DFT results

## barium vanadium nitride (Ba2VN3) in Cmcm, phosphorus dopant on a nitrogen site (6-fold site), substituted fraction x = 1/18
PET-OMat-S (machine-learned potential) results
substitution energy: 1.13 eV

## Sr2PdZn3Ga4 intermetallic in C222, indium dopant on a zinc site (5-fold site), substituted fraction x = 1/9
DFT-HSE06 results
density of states within about 0.4 eV of the Fermi level: 0.349 states/eV per atom

## Mg3Ta2TiOs6 intermetallic in Cmmm
DFT-HSE06 results
formation energy: -0.23 eV/atom

## Zn2SiO4 (zinc orthosilicate) in I-42m, (100) surface, 7.1 Å thick
DFT-HSE06 results
electron affinity: 4.56 eV

## Mg3ZnAl3 intermetallic in P6_3/m, (10-11) surface, 7.7 Å thick
DFT-HSE06 results
density of states within about 0.2 eV of the Fermi level: 0.341 states/eV per atom

## Y3Pt12Ga in P4/mmm
DFT-PBEsol results
density of states within about 0.4 eV of the Fermi level: 0.614 states/eV per atom

## Sc2C (discandium carbide) in P-3m1, (10-10) surface, 5.7 Å thick
DFT-r2SCAN results
mean distance to the nearest neighbour: 2.183 Å
distance between the film's outermost nuclei: 4.343 Å
shortest distance between two atoms: 2.153 Å

## MnHgTe2 in R-3m, (11-20) surface, 5.7 Å film
DFT-HSE06 results
computed band gap: 0.00 eV